Simulation summary

Ge(100)(2×1) with 0.5 ML OH and 0.5 ML H paired on each dimer, with OH confined to one side of the row, F atom (in F2N; bonded to N; one of 2 alike) of reacted NF3 (split into F2N (on Ge) and F (on Ge)), 0.78 nm⁻² coverage; r²SCAN+rVV10 (remark: other products may be lower); fluorine–nitrogen bond length 1.42 Å; vertical offset Δz from the highest non-H atom of the pre-adsorption surface 0.1 Å